First-principles data

Crystal & System & Functional & Remark & ¹⁷O quadrupolar coupling constant C_Q [MHz] & EFG asymmetry parameter η \\
\hline
reduced-density amorphous InGaZnO4 (ρ = 5.24 g cm⁻³) & O atom (bonded to 1 In and 2 Ga; 2.76 Å from the defect) at interstitial H (charge -1; as a hydroxyl; nearest metals Zn at 2.7 Å, In at 2.7 Å, Ga at 3.0 Å, Ga at 3.1 Å and In at 3.2 Å) & r2SCAN & such values missed their lab check; a learned potential made the glass; metals trap two of the electrons, and in HSE06 such forms are almost never as stable as charge +1; includes a lasting rearrangement of the glass & 4.12 & 0.62 \\